Computed values

Formula & System & Method & Remark & Result \\
\hline
reaction Rh(MeCp)(chd)* + O* → Rh(cyclo[C(CH2)CHCHCHCH])(chd)* + OH* on Rh(211) & chd: 1,3-cyclohexadiene & r²SCAN+rVV10//rev-vdW-DF2 & this method puts whole depositions too far uphill; a bond is so stretched that an adsorbate may be little more than its pieces; the slab's lower magnetic state isn't used & ΔEr (each adsorbed species calculated separately) -1.92 eV \\
dissociation of adsorbed BHOH into adsorbed BOH and H on Mo(110) & - & optB88-vdW//rev-vdW-DF2 & not checked against measurements & ΔEr (each adsorbed species calculated separately) -0.15 eV \\
otherwise H-terminated Si(001)-(2×1) & reaction BCl3(g) → BCl2* + Cl* (dissociative adsorption) at neighbouring atoms of two dimers in one row (bare Ge and bare Ge), surface cell area 2.36 nm² & rev-vdW-DF2//r²SCAN+rVV10 & not checked against measurements & energy of the product relative to the separated reactants -1.72 eV \\
a-SiO₂ slab with 4.1 surface OH per nm² & reaction [CHO2]* + Ru(tmm)(CO)3 → [CHO2]Ru(tmm)(CO)2* + CO (Ru(tmm)(CO)3 = tricarbonyl(trimethylenemethane)ruthenium) at a full inhibitor layer of HCOOH (bound by HCOOH + OH* → CHO2* + H2O; 4.1 per nm²), 1.45 nm² surface unit cell & optB88-vdW//r²SCAN+rVV10 & not checked against measurements; one patch of a glass that a learned potential made; the slab has a lower form & energy of the adsorbed products relative to the separated reactants 0.83 eV \\